Simulation summary

At the HSE06 level, a Nb atom occupying an Y lattice site (Nb_Y) in Al₃YN₄ (Cm, monoclinic) (an ordered alloy) shows a nearest-neighbor Nb-N distance (charge state +2) of 1.90 Å, a displacement of Nb from the lattice site in charge state +2 of 0.03 Å, a nearest-neighbor Nb-N distance (charge state +1) of 1.96 Å, a displacement of Nb from the lattice site in charge state +1 of 0.02 Å, a nearest-neighbor Nb-N distance (charge state 0) of 2.02 Å and a displacement of Nb from the lattice site in charge state 0 of 0.15 Å.